Computed values

TiNbNi (space group I4mm) by r2SCAN -> enthalpy of formation -0.18 eV per atom
WVSiGe3 (space group Cm) by HSE06 (remark: doubtful: it includes the strain energy of another functional's geometry) -> enthalpy of formation -0.13 eV per atom
NiYScSiO6 (space group R3) by HSE06 -> enthalpy of formation -2.95 eV per atom
lithium zinc phosphide (LiZnP) (space group P63mc) by PBEsol -> enthalpy of formation -0.53 eV per atom
WVC2 (space group P-6) by MS-PBEl -> enthalpy of formation 0.12 eV per atom
Al4CS2O2 (space group Cmc21) by LDA -> enthalpy of formation -1.60 eV per atom
YScZr (space group I4mm) by SevenNet-l3i5 (machine-learned potential) -> enthalpy of formation 0.06 eV per atom
ordered BeMgSe0.5Te1.5 (space group P-4m2) by MACE-MPA-0+D3(BJ) (machine-learned potential) -> enthalpy of formation -0.56 eV per atom
RbSrTlCl6 (space group P312) by LDA (remark: doubtful: it includes the strain energy of another functional's geometry) -> enthalpy of formation -1.74 eV per atom
VSi (space group P213) by LDA (remark: doubtful: it includes the strain energy of another functional's geometry) -> enthalpy of formation -0.50 eV per atom
NaAgF6 (space group R-3) by r2SCAN+SOC -> enthalpy of formation -1.44 eV per atom
HgAs2 (space group Fmmm) by PET-OMat-S (machine-learned potential) -> enthalpy of formation 0.27 eV per atom
PbLaAgSeTe2 (space group Cmcm) by MACE-MPA-0 (machine-learned potential) -> enthalpy of formation -0.89 eV per atom
SrIr3Ga2 (space group P6/mmm) by HSE06 -> enthalpy of formation -0.55 eV per atom
NaSr2InI2Br4 (space group P1) by r2SCAN -> enthalpy of formation -1.92 eV per atom
magnesium metasilicate (MgSiO3) (space group R32) by SCAN -> enthalpy of formation -2.95 eV per atom; vs experiment: MgSiO3 (phase not stated): formation enthalpy -369.89 kcal/mol (298.15 K)
ordered Hf0.5Zr1.5PtN (space group P3m1) by vdW-DF-cx (remark: doubtful: it includes the strain energy of another functional's geometry) -> enthalpy of formation -1.42 eV per atom
ordered InAs0.25Sb0.75 (space group P3m1) by r2SCAN -> enthalpy of formation -0.25 eV per atom
CaLaPtCu (space group P3m1) by PET-OMat-S (machine-learned potential) -> enthalpy of formation -0.59 eV per atom
BaOsAsO6 (space group P312) by GAM (remark: not the ground state) -> enthalpy of formation -1.37 eV per atom
K2CoO2F (space group P-3m1) by RPA@r2SCAN -> enthalpy of formation -1.76 eV per atom
Mg2YSnN (space group P4/mmm) by HSE06 (remark: doubtful: it includes the strain energy of another functional's geometry) -> enthalpy of formation -0.84 eV per atom
ordered Ba0.75Sr0.25O2 (space group Immm) by r2SCAN -> enthalpy of formation -2.07 eV per atom
In5AlAs3P3 (space group P3m1) by r2SCAN -> enthalpy of formation -0.41 eV per atom
Ti4RuPd (space group P4/mmm) by LDA -> enthalpy of formation -0.51 eV per atom
TiPt2Ag (space group I4/mmm) by LAK -> enthalpy of formation -0.60 eV per atom
FeNi3B2 (space group Fmm2) by r2SCAN-L (remark: not the ground state; doubtful: it includes the strain energy of another functional's geometry) -> enthalpy of formation -0.20 eV per atom
LaBiO2Br2 (space group P4mm) by r2SCAN -> enthalpy of formation -2.34 eV per atom
ordered Ta0.5Nb0.5As0.25Sb0.75 (space group Pmm2) by r2SCAN+D3(BJ)-ATM+SOC (remark: doubtful: it includes the strain energy of another functional's geometry) -> enthalpy of formation -0.25 eV per atom
LiAuPbTe2 (space group P2/c) by r2SCAN -> enthalpy of formation -0.53 eV per atom
SrRuSi3 (space group I4mm) by r2SCAN -> enthalpy of formation -0.46 eV per atom
MgAu4Sn (space group F-43m) by r2SCAN -> enthalpy of formation -0.11 eV per atom